Simulation summary

ferroelectric orthorhombic HfO2, Hf-site Ti, charge +2, spin 1, about C1 symmetry, nucleus: Ti with 7 O at 1.91 to 2.25 Å, part of the defect, 2.25 Å from the atom with the most spin by PBEsol on HSE06 geometries (remark: a lower, rearranged state exists; the electron may be partly the host's own) → local spin population from Voronoi analysis -0.040 electrons
4H-SiC (space group P63mc), Cl on C's site next to P on C's site, 4H polytype, charge -1, spin 1/2, on the hexagonal site of C and the quasi-cubic site of C, about C1 symmetry, nucleus: C with 4 Si at 1.86 to 1.89 Å, 4.42 Å from the atom with the most spin by r2SCAN on HSE06 geometries (remark: probably depends on the cell's size) → local spin population from Voronoi analysis 0.011 electrons